Simulation summary

Formula & System & Theory & Remark & Result \\
\hline
β-Si3N4(0001) with 6.0 NH2 and 6.0 NH per nm² & band of the antisymmetric Ru-C stretch of CH bonded to two C and Ru (mixed with the skeletal bend at CH bonded to two C and Ru; one mode per cell) at the reacting site after the step Ru(chd)(CO)3 → Ru(chd)(CO)2* + CO (chd = 1,3-cyclohexadiene), 1.5 nm² cell & DFT (PBEsol) & not checked against measurements; the product may have lower forms & infrared intensity (per cell, field normal to the surface) 0.0 km/mol \\
an extra Ir atom in amorphous SiOCN with 11% H & charge 0, mean over cells' lowest sites & DFT (r2SCAN) & the glass is a bond-switching model & Bader charge of Ir -0.61 e; net spin moment 1 μB \\